When N on O's site next to interstitial H in monoclinic ZrO2 (P21/c) (charge 0, on the O site with 3 Zr at 2.05 to 2.16 Å, atom: O with 4 Zr at 2.13 to 2.28 Å and 1 N at 2.60 Å, 2.6 Å from the defect) is calculated with r2SCAN ΔSCF (remark: such values missed their lab check), the core-level O 1s binding-energy shift (relative to the same site in the perfect crystal) is -0.14 eV, the core-level O 1s binding-energy shift (relative to the mean over O's sites in the perfect crystal) is 0.09 eV, the initial-state part of the O 1s shift (relative to the same site in the perfect crystal) is -0.10 eV and the final-state (screening) part of the O 1s shift (relative to the same site in the perfect crystal) is -0.04 eV.
We ran r2SCAN+rVV10 on the reaction O-H* + Ru(EtCp)2 → O-Ru(EtCp)* + EtCpH (Ru(EtCp)2 = bis(ethylcyclopentadienyl)ruthenium) at a full inhibitor layer of pivalic acid (bound by tBuCOOH + OH* → C5H9O2* + H2O; 0.7 per nm²) on methylated amorphous SiO2 with 2.8 × 10¹⁴ Si-CH3/cm² and 1.4 × 10¹⁴ OH/cm² (SiOCH model) (1.45 nm² surface unit cell) (remark: one patch of a glass that a learned potential made; the slab may have a lower form) and found that its reacting H-C distance at the transition state is 1.36 Å, its reacting Ru-O distance at the transition state is 2.14 Å, its reacting O-H distance at the transition state is 1.26 Å, its reacting Ru-C distance at the transition state (shortest of 5) is 2.16 Å and its reacting Ru-C distance at the transition state (longest of 5) is 3.01 Å.
We ran PBE0-D3(BJ)//ωB97X-D3(BJ) on the gas-phase dissociative electron attachment e⁻ + GeMe3(O2CH) → GeMe3 + O2CH⁻ (remark: not checked against measurements) and found that its thermochemical threshold energy at 0 K is 1.03 eV.
We ran RPBE//r2SCAN+rVV10 on F/InP(110) with 1.4 F atoms nm⁻² adsorbed on the originally clean surface (surface unit cell of 1.47 nm²) (remark: r2SCAN+rVV10 missed its lab check on level shifts) and found that its shift of the vacuum level from the unmodified surface (against the potential deep in the slab) is 0.39 eV.
We ran HISS on an As dangling bond (backed by two Ga and one As) with added H near the interface of Al2O3 on As-terminated GaAs(001) (1.2 Å into GaAs from its As-terminated (001) underside, which forms interface 2 with Al2O3) (remark: one site in one model; a lower structure may be missing; not checked against measurements) and found that its binding energy (positive if bound) relative to a free H atom (Fermi level at the VBM of GaAs) is 2.65 eV, its binding energy (positive if bound) relative to a free H atom (Fermi level at mid-gap of GaAs) is 1.84 eV and its binding energy (positive if bound) relative to a free H atom (Fermi level at the CBM of GaAs) is 1.03 eV.
We ran LDA on perovskite SrTiO3:Ba (3 Ba_Sr per 4 f.u.) (lowest arrangement found, (001) film clamped to the lattice of SrRuO3, space group P4mm, pseudocubic axes a ≤ b) (remark: the same calculation in PBEsol on the r2SCAN+rVV10 structure missed its lab check; for one orientation of the dopants) and found that its optical permittivity along a is 6.45, its optical permittivity along b is 6.45 and its optical permittivity along c is 5.80.
We ran a collision-limit estimate on PBE0-D3(BJ) on the gas-phase reaction PH2(CF3) → PH2 + CF3 (remark: not checked against measurements) and found that its log10 of an upper bound on the high-pressure rate constant in s⁻¹ (200 °C) is -13.3, its log10 of an upper bound on the high-pressure rate constant in s⁻¹ (300 °C) is -7.8 and its log10 of an upper bound on the high-pressure rate constant in s⁻¹ (400 °C) is -4.0.
When diffusion of the Al self-interstitial in bulk CsCl-type RhAl is calculated with r2SCAN (remark: not checked against measurements), the migration barrier is 0.19 eV.
We ran HSE06 on an adatom of H on free-standing monolayer SnSe (puckered) (remark: not checked against measurements) and found that its binding energy of the free neutral atom to the sheet (positive if bound) is 0.97 eV.
When H2_ad → 2 H_ad on Mo(321) is calculated with RPBE//rev-vdW-DF2 (remark: not checked against measurements), the reaction energy (each species adsorbed separately) is -1.10 eV.
We ran PBE0-D3(BJ)/SMD//B3LYP-D4 on the aqueous cleavage of the Si-O bond of Si(OH)2-O in the ring Si(OH)2O(Si(OH)2O)3 (a cluster model of SiO2) by H3PO4 (3 further explicit waters, etchant at 1 mol/L, associative path) (remark: this method missed its lab check) and found that its Gibbs energy barrier at 25 °C (largest rise from the reactants or any minimum reached first) is 75.2 kJ/mol and its log10 of the Eyring rate per bond in s⁻¹ (25 °C, 1 mol/L of etchant) is -0.4.
We ran r2SCAN on fluorine interstitial (F_i) in a-In-Ga-Zn-O with In:Ga:Zn = 2:1:3 (charge state -1, fluoride ion, bond lengths F–Ga 1.86 Å and F–In 2.23 Å) (remark: a learned potential made the glass) and found that its highest harmonic wavenumber of the defect's atoms, with the host held is 488 cm-1 and its Bader charge of that F is -0.80 e.
We ran LAK on r2SCAN geometries on the Fd-3m germanium host with gallium impurities at 3.12% occupancy of the Ge site (1.4×10²¹ cm⁻³) (periodic neutral impurities, r2SCAN lattice of the undoped host, spin-orbit coupling neglected, conduction band minimum taken at the L point) (remark: the same calculation in HSE06 missed its lab check) and found that its theoretical change in the band gap (undoped host with as many holes in jellium) is 0.007 eV, its rise of the absorption edge (undoped host with as many holes in jellium) is 0.881 eV, its optical effective mass (undoped host with as many holes in jellium) is 0.329 m_e and its unscreened plasma energy (undoped host with as many holes in jellium) is 2.39 eV.
When the reaction O-H* + Ru(tmm)(CO)3 → O-Ru(CO)3(tmm·H)* (Ru(tmm)(CO)3 = tricarbonyl(trimethylenemethane)ruthenium) at a full inhibitor layer of butanethiol (bound by BuSH + OH* → C4H9S* + H2O; 3.3 per nm²) on amorphous HfO2 with 6.7 OH/nm² (1.19 nm² surface unit cell, gas-phase pressure of 10 Pa) is calculated with transition-state theory on rev-vdW-DF2//r2SCAN+rVV10 (remark: not checked against measurements; from a constrained structure, not a true saddle; one patch of a glass that a learned potential made; the true top may be higher; with estimated vibrations), the log10 of the rate constant of the reaction from the adsorbed state in s⁻¹ (250 °C) is -12.1.
We ran RPBE at r2SCAN's lattice on interstitial H (H_i) in gallium monophosphide (defect charge -1, point group C3v) and found that its bond length H-Ga (at the defect, 64-site cell, one k-point) is 1.738 Å.
When Ti_Si at the (111) intrinsic stacking fault in carborundum (F-43m, cubic) (in the q = 0 charge state) is calculated with r2SCAN (VASP), the Bader charge of Ti (on the site nearest the fault plane) is 1.8 e, the shortest Ti-C distance (on the site nearest the fault plane) is 2.005 Å, the displacement of Ti off its site (on the site nearest the fault plane) is 0.05 Å, the Bader charge of Ti (far from the fault) is 1.8 e, the shortest Ti-C distance (far from the fault) is 2.001 Å and the displacement of Ti off its site (far from the fault) is 0.00 Å.